Calculated properties

According to RPBE ΔSCF on r2SCAN+rVV10 geometries, a surface Rh atom (bonded to 9 Rh, and to O of the adsorbate; 0.1 Å above the adsorbate-free surface's top heavy atom; one of 2 alike) beside reacted Cr(CO)6 (split into C4CrO4 (on Rh) and 2 × CO (on Rh)) on bare Rh(111) (coverage 1.01 per nm²) (remark: its lab check passed, but had no case like this; other products may be lower) has a Rh 3d5/2 binding energy (referenced to the Fermi level, calibrated to one measured line) of 306.91 eV and a Rh 3d5/2 CLS relative to the substrate component of -0.31 eV.